First-principles data

Task: estimate the PBE+D3(BJ) result for the point defect Sb(Sn) (site 2 of 2) in TiSn2S3Se3 (space group P3m1, No. 156) (1 of 8 replaced) (remark: doubtful: the moment doesn't fit the electron count, so bands are partly filled on this k-mesh).
Answer: total spin moment per cell 0.556 μB and maximum local spin moment 0.067 μB

Task: estimate the DFT (LDA) result for vanadium on the Ti site in Hf2TiS6 (space group P-1, No. 2) (1 of 4 replaced).
Answer: total spin moment per cell 1.015 μB and maximum local spin moment 0.801 μB